Simulation summary

an O vacancy holding two H in amorphous In-Zn oxide (In:Zn = 2:1), mean over sites | DD-PBE0 + transition-state theory with r2SCAN prefactors (remark: a learned potential made the glass; not checked against measurements; in r2SCAN it would probably ionise first at some sites) | base-10 logarithm of the transition-state-theory rate (per second) of the lowest-barrier H hop between metal neighbors, q = 0, 100 °C: 1.0 | base-10 logarithm of the transition-state-theory rate (per second) of the lowest-barrier H hop between metal neighbors, q = 0, 250 °C: 4.4 | base-10 logarithm of the transition-state-theory rate (per second) of the lowest-barrier H hop between metal neighbors, q = 0, 400 °C: 6.4
antipolar Pbca phase of HfO$_2$ with Ca substituted on 3.12% of the cation sites and 1.56% of the O sites vacant for charge compensation, clamped to the polar phase's (001) plane at +1% biaxial strain, in its own lowest orientation, one quasi-random Hf31CaO63 cell | GGA-PBEsol (remark: not checked against measurements) | shortest edge length of the pseudo-cubic unit cell: 4.967 angstrom | intermediate edge length of the pseudocubic cell: 5.071 angstrom | length of the longest pseudocubic cell edge: 5.285 angstrom